We ran HSE06 hybrid DFT on interstitial H adjacent to interstitial H (H$_\text{i}$–H$_\text{i}$) in monoclinic hafnium oxide (space group P2$_{1}$/c, monoclinic) (charge +1, spin 1/2, about C1 symmetry, nucleus: Hf with 7 O at 2.06 to 2.25 Å, 3.2 Å from the atom with the most spin) (remark: hardly checked against measurements for such a metal; this charge is never the stable one; the orbital term is left out, and may be large; the isotropic part lacks core polarization) and found that its isotropic ¹⁷⁷Hf hyperfine coupling a is -19.2 MHz and its axial ¹⁷⁷Hf hyperfine coupling b (A∥ = a + 2b) is 5.49 MHz.